According to r2SCAN meta-GGA, monoclinic Zr2IrP in P21/m has an average Bader volume per Zr atom of 13.8 Å3, an average Bader volume per Ir atom of 24.6 Å3 and an average Bader volume per P atom of 20.5 Å3.
According to r2SCAN meta-GGA, triclinic Ba10LaBi9O30 in P-1 has an average Bader volume per Ba atom of 24.0 Å3, an average Bader volume per La atom of 17.6 Å3, an average Bader volume per Bi atom of 14.3 Å3 and an average Bader volume per O atom of 14.9 Å3.